Within ωB97X-D3(BJ), the gas-phase protolysis Ru(CH3)Cp(CO)2 + HI → Ru(CH3)I(CO)2 + CpH is found to have a d(Ru–I) of the new bond in the first product of 2.56 Å, a Mayer's bond order for the new ruthenium-iodine bond in the first-listed product of 0.96, a q_Hirshfeld(Ru) in product 1 of 0.36 e, a length of the new hydrogen–carbon bond in the second reaction product of 1.11 Å and a MBO(H–C) for the new bond in the second product of 0.92.